At the Stillinger-Weber (force field) level, Zn3S2Te (I-4m2) (+3.6% biaxial strain in the (001) plane) shows an energy relative to the unstrained cell of 22.77 meV/atom and a mean in-plane stress, positive in tension of 4.202 GPa. According to PET-MAD-S 1.6 (machine-learned potential), Cd4SnSe5 (I4/mmm, #139) (-2% uniaxial strain along [110]) has an energy relative to the unstrained cell of 2.948 meV/atom and a uniaxial stress, positive in tension of -2.014 GPa. According to SevenNet-0 (machine-learned potential), MnCo4Ga3 (R-3m, #166) (-2.4% biaxial strain in the (0001) plane) has an energy relative to the unstrained cell of 16.48 meV/atom and a mean in-plane stress, positive in tension of -9.354 GPa. According to r²SCAN, GaAl3Sb3As (Pmm2, #25) (-1.5% biaxial strain in the (100) plane) has an energy relative to the unstrained cell of 4.997 meV/atom and a mean in-plane stress, positive in tension of -1.953 GPa. At the r²SCAN level, InAl3As2Sb2 (R3m, #160) (-1.5% biaxial strain in the (0001) plane) shows an energy relative to the unstrained cell of 5.193 meV/atom and a mean in-plane stress, positive in tension of -2.059 GPa. According to GGA-PBEsol, Cd4SnGeO8 (C2/m, #12) (+1.5% biaxial strain in the (010) plane) has an energy relative to the unstrained cell of 3.620 meV/atom and a mean in-plane stress, positive in tension of 2.927 GPa. At the MACE-MPA-0 (machine-learned potential) level, LiLa2AuO2Se2 (P-4m2, #115) (+2.4% biaxial strain in the (001) plane) shows an energy relative to the unstrained cell of 8.061 meV/atom and a mean in-plane stress, positive in tension of 2.696 GPa. At the GGA-PBEsol level, BeZnS2 (R3m, #160) (+0.8% biaxial strain in the (0001) plane) shows an energy relative to the unstrained cell of 0.915 meV/atom and a mean in-plane stress, positive in tension of 1.386 GPa. According to r²SCAN, zirconium orthogermanate (Cmmm, #65) (+0.8% biaxial strain in the (010) plane) has an energy relative to the unstrained cell of 2.636 meV/atom and a mean in-plane stress, positive in tension of 5.215 GPa. According to SevenNet-l3i5 (machine-learned potential), CoNiAgIr (Pmm2) (+1% uniaxial strain along [010], other dimensions held) has an energy relative to the unstrained cell of 1.276 meV/atom and a uniaxial stress, positive in tension of 2.965 GPa. At the CHGNet 0.3.0 (machine-learned potential) level, CdZn3Se4 (P-4m2, #115) (+0.75% biaxial strain in the (110) plane) shows an energy relative to the unstrained cell of 0.386 meV/atom and a mean in-plane stress, positive in tension of 0.307 GPa. At the optB86b-vdW level, PdSe2 (Pbca) (+1% uniaxial strain along [100]) shows an energy relative to the unstrained cell of 0.194 meV/atom and a uniaxial stress, positive in tension of 0.400 GPa.